r²SCAN gives CuMgZn2S4 (I-42m) a L* (CIELAB colour) of 39, a color coordinate a* of -2, a CIE b* of -7 and a CIELAB chroma of 7.

r²SCAN predicts that AuIrZr2 (Amm2) has a L* (CIELAB colour) of 76, a color coordinate a* of 1, a CIE b* of 1 and a CIELAB chroma of 2.